Simulation summary

gas-phase dissociative ionization e⁻ + WCp2H → WCp2⁺ + H + 2 e⁻; B2GP-PLYP-D3(BJ)//ωB97X-D3(BJ) (remark: not checked against measurements); 0 K thermochemical limit for the reaction 8.91 eV
gas-phase dissociative ionization e⁻ + RhMe(CO)3 → RhMe(CO)2⁺ + CO + 2 e⁻; B2GP-PLYP-D3(BJ)//ωB97X-D3(BJ) (remark: not checked against measurements); 0 K thermochemical limit for the reaction 9.62 eV
gas-phase ion-pair formation e⁻ + Mo(vinyl)F5 → MoF5⁻ + C2H3⁺ + e⁻; PBE0-D3(BJ)//ωB97X-D3(BJ) (remark: not checked against measurements); 0 K thermochemical limit for the reaction 6.89 eV
electron-induced dipolar dissociation of gaseous C2F3I into F⁻ and rearranged CFICF⁺, parent molecule: trifluoroiodoethylene; ωB97M-V//ωB97X-D3(BJ) (remark: not checked against measurements); 0 K thermochemical limit for the reaction 11.04 eV
gas-phase dissociative ionization e⁻ + TaMeCl4 → TaMeCl3 + Cl⁺ + 2 e⁻; PBE0-D3(BJ)//ωB97X-D3(BJ) (remark: not checked against measurements); 0 K thermochemical limit for the reaction 16.83 eV
the gas-phase dissociative electron attachment e⁻ + SnCl3(OPh) → SnCl2(OPh) + Cl⁻; PBE0-D3(BJ)//ωB97X-D3(BJ) (remark: not checked against measurements); 0 K thermochemical limit for the reaction -0.25 eV
dissociative electron ionisation of an isolated PtCl(CO) molecule into Pt(CO)⁺, atomic chlorine and 2 outgoing electrons; ωB97M-V//ωB97X-D3(BJ) (remark: not checked against measurements); 0 K thermochemical limit for the reaction 12.19 eV
the gas-phase dissociative ionization e⁻ + CF3CH2 → CH2=CF2 + F⁺ + 2 e⁻, parent molecule: 2,2,2-trifluoroethyl radical; PBE0-D3(BJ)//ωB97X-D3(BJ) (remark: not checked against measurements); 0 K thermochemical limit for the reaction 20.12 eV
the gas-phase dissociative ionization e⁻ + POF2 → PF2⁺ + O + 2 e⁻; PBE0-D3(BJ)//ωB97X-D3(BJ) (remark: not checked against measurements); 0 K thermochemical limit for the reaction 14.08 eV
gas-phase dissociative ionization e⁻ + GaMe2(GeH3) → GaMe(GeH3) + CH3⁺ + 2 e⁻; PBE0-D3(BJ)//ωB97X-D3(BJ) (remark: not checked against measurements); 0 K thermochemical limit for the reaction 13.03 eV
gas-phase dissociative ionization e⁻ + SiH3(SMe) → SiH3 + SMe⁺ + 2 e⁻; CCSD(T)//ωB97X-D3(BJ) (remark: not checked against measurements); 0 K thermochemical limit for the reaction 12.78 eV
the gas-phase dissociative ionization e⁻ + TeMe(CF3) → TeMe⁺ + CF3 + 2 e⁻; r2SCAN-D4//ωB97X-D3(BJ) (remark: not checked against measurements); 0 K thermochemical limit for the reaction 10.40 eV
the gas-phase dissociative electron attachment e⁻ + AlMe2(StBu) → AlMe(StBu) + CH3⁻; PBE0-D3(BJ)//ωB97X-D3(BJ) (remark: not checked against measurements); 0 K thermochemical limit for the reaction 3.38 eV
gas-phase ion-pair formation e⁻ + Nb(NtBu)H → Nb(NtBu)⁺ + H⁻ + e⁻; r2SCAN-D4//ωB97X-D3(BJ) (remark: not checked against measurements); 0 K thermochemical limit for the reaction 8.56 eV
dissociative attachment of a free electron to Zr(SiH3)Cl3 (gas phase, products Zr(SiH3)Cl2⁻ and Cl); B2GP-PLYP-D3(BJ)//ωB97X-D3(BJ) (remark: not checked against measurements); 0 K thermochemical limit for the reaction 3.50 eV
gas-phase dissociative ionization e⁻ + TaCl(OEt) → Ta(OEt)⁺ + Cl + 2 e⁻; B2GP-PLYP-D3(BJ)//ωB97X-D3(BJ) (remark: not checked against measurements; a ground state's spin is unsure); 0 K thermochemical limit for the reaction 11.83 eV